Simulation summary

Formula & Case & Theory & Remark & Result \\
\hline
atomic O adsorbed on hydroxylated α-Al2O3(0001), with 15.3 bridging OH per nm² & coverage of 0.73 nm⁻² & rev-vdW-DF2//r²SCAN+rVV10 & not checked against measurements & adsorption energy (negative if bound) -1.59 eV; adsorption energy (against half a free O2 molecule) 1.49 eV \\
NF3 on Si(100)-(2×1) with each dimer atom capped by a single H & 0.85 intact molecules per nm² & rev-vdW-DF2//r²SCAN+rVV10 & not checked against measurements; at best metastable, as a reacted form is lower in r2SCAN+rVV10 & adsorption energy (negative if bound) -0.13 eV \\
cyclo[C(CH2)CHCHCHCH] adsorbed on Pt(111) & - & optB88-vdW//rev-vdW-DF2 & the same calculation in rev-vdW-DF2 missed its lab check & adsorption energy (negative if bound) -3.15 eV; formation energy (against CH4(g) and H2(g)) 4.61 eV \\
AlEt3 adsorbed on dried amorphous SiO2, with strained, exposed Si and 1.4 free OH per nm² & coverage 0.69 per nm², intact & RPBE-D3//r²SCAN+rVV10 & the same calculation in r2SCAN+rVV10 missed its lab check; one small patch, and a learned potential made the glass; counts from the monomer, though the vapour can be largely dimers; the surface is metastable, as it has a lower form; at best metastable, as a reacted form is lower in r2SCAN+rVV10 & adsorption energy (negative if bound) -1.02 eV \\
CO* on the Ni-terminated δ-Ni2Si(100) surface (axes b < a < c) & - & optB88-vdW//rev-vdW-DF2 & the same calculation in rev-vdW-DF2 missed its lab check & adsorption energy (negative if bound) -1.78 eV; formation energy (against CH4(g), H2O(g) and H2(g)) 0.85 eV \\
HNEtMe adsorbed on bare monoclinic ZrO2(-111) & 0.75 intact molecules per nm² & RPBE-D3//r²SCAN+rVV10 & - & adsorption energy (negative if bound) -1.41 eV \\
AlHBr2 adspecies on the Al termination of Al3Ta(110) & - & r²SCAN+rVV10//rev-vdW-DF2 & the same calculation in rev-vdW-DF2 missed its lab check & adsorption energy (negative if bound) -2.55 eV; formation energy (against Al(s), HBr(g) and H2(g)) -4.22 eV \\
acetylacetone (enol) adsorbed on hydroxylated monoclinic HfO2(-111), with 2.3 terminal OH and 2.3 bridging OH per nm² & 0.76 intact molecules per nm² & ωB97M-V//r²SCAN+rVV10 & not checked against measurements; at best metastable, as a reacted form is lower in r2SCAN+rVV10; a bond of the surface opens & adsorption energy (negative if bound) -1.68 eV \\
AlHMe2 adsorbed on hydroxylated anatase TiO2(001), with 4.7 terminal OH per nm² & 0.78 intact molecules per nm² & rev-vdW-DF2//r²SCAN+rVV10 & not checked against measurements; the real surface's reconstruction is left out; counts from the monomer, though the vapour can be largely dimers; at best metastable, as a reacted form is lower in r2SCAN+rVV10 & adsorption energy (negative if bound) -1.39 eV \\
SiCl4 on hydroxyl-covered rutile SnO2 (110) with μ1-OH and bridging OH densities of 4.7 and 4.7 nm⁻², respectively & 0.78 intact molecules per nm² & RPA+rSE@PBEsol//r²SCAN+rVV10 & not checked against measurements; depends on the slab's thickness & adsorption energy (negative if bound) -0.44 eV \\
SiH3Cl adsorbed on Ru/Si-terminated CsCl-type RuSi(110) & - & rev-vdW-DF2 & this method missed its lab check; some starts fell apart, so it may be short-lived & adsorption energy (negative if bound) -1.68 eV; formation energy (against SiH4(g), HCl(g) and H2(g)) -2.44 eV \\
CH3Cl adsorbed on Si-terminated Mo3Si(110) & - & r²SCAN+rVV10//rev-vdW-DF2 & the same calculation in rev-vdW-DF2 missed its lab check & adsorption energy (negative if bound) -0.57 eV; formation energy (against CH4(g), HCl(g) and H2(g)) 0.37 eV \\
H2_ad on the Si termination of tetragonal MoSi2(112) already bearing O adatoms at an areal density of 14.5 nm⁻² & surface cell area 1.24 nm² & RPBE//rev-vdW-DF2 & the same calculation in rev-vdW-DF2 missed its lab check on clean surfaces; the surface itself rearranges; the layer has a lower arrangement that the search missed; may include a further rebuilding of the surface & adsorption energy (negative if bound) 0.03 eV; change in adsorption energy from the clean surface (positive if weaker) 0.01 eV \\
atomic H adsorbed on Ru(0001), with a quarter layer of O in hcp hollows (2×2) & coverage of 0.99 nm⁻² & vdW-DF2 & not checked against measurements & adsorption energy (negative if bound) -2.50 eV; adsorption energy (against half a free H2 molecule) -0.05 eV \\
CO2 adsorbed on Si-terminated TaSi2(10-12) & - & RPBE//rev-vdW-DF2 & the same calculation in rev-vdW-DF2 missed its lab check; the surface itself rearranges; some starts fell apart, so it may be short-lived & adsorption energy (negative if bound) 0.28 eV; formation energy (against H2O(g), CH4(g) and H2(g)) 2.29 eV \\
CHF3 adsorbed on bare Rh(111) & coverage 1.01 per nm², intact & rev-vdW-DF2 & the same calculation in r2SCAN+rVV10 missed its lab check & adsorption energy (negative if bound) -0.18 eV \\
SiMe3Cl adsorbed on Mo(110), with half a layer of O in threefold hollows (2×1) & coverage 0.89 per nm², intact & RPA@PBEsol//r²SCAN+rVV10 & not checked against measurements; at best metastable, as a reacted form is lower in r2SCAN+rVV10 & adsorption energy (negative if bound) -0.53 eV \\
Al(C2H5)3* on Al-terminated θ-CuAl2(001) with 8.2 Cl* per nm² already present & surface cell area 1.46 nm² & r²SCAN+rVV10//rev-vdW-DF2 & the same calculation in rev-vdW-DF2 missed its lab check on clean surfaces; the surface itself rearranges & adsorption energy (negative if bound) -0.68 eV \\
trimethyl(pyrrolidino)silane adsorbed on bare θ-TaN(0001), ending in Ta & 1.12 intact molecules per nm² & rev-vdW-DF2 & the same calculation in r2SCAN+rVV10 missed its lab check; the surface is metastable, as it has a lower form; at best metastable, as a reacted form is lower in r2SCAN+rVV10 & adsorption energy (negative if bound) -1.01 eV \\
GaEt3 adsorbed on bare β-Ga2O3(010) & coverage 0.73 per nm², intact & rev-vdW-DF2//r²SCAN+rVV10 & not checked against measurements; the surface is metastable, as it has a lower form; at best metastable, as a reacted form is lower in r2SCAN+rVV10 & adsorption energy (negative if bound) -1.72 eV \\
BuPO3H2 adsorbed on bare RuO2(110) & 0.85 intact molecules per nm² & vdW-DF2 & the same calculation in r2SCAN+rVV10 missed its lab check; at best metastable, as a reacted form is lower in r2SCAN+rVV10 & adsorption energy (negative if bound) -2.15 eV \\
Al(CH3)2Cl* on Ni(111) & - & rev-vdW-DF2 & this method missed its lab check; a bond is so stretched that an adsorbate may be little more than its pieces; a pose with a barely broken bond is lower; some starts fell apart, so it may be short-lived & adsorption energy (negative if bound) -1.53 eV; formation energy (against Al(s), CH4(g), HCl(g) and H2(g)) -1.38 eV \\
aniline adsorbed on a free monolayer of WS2 & 0.72 intact molecules per nm² & r²SCAN+rVV10 & not checked against measurements & adsorption energy (negative if bound) -0.63 eV \\
F* on Al/Co-terminated CoAl(110) & - & optB88-vdW//rev-vdW-DF2 & the same calculation in rev-vdW-DF2 missed its lab check & adsorption energy (negative if bound) -4.76 eV; formation energy (against HF(g) and H2(g)) -0.97 eV \\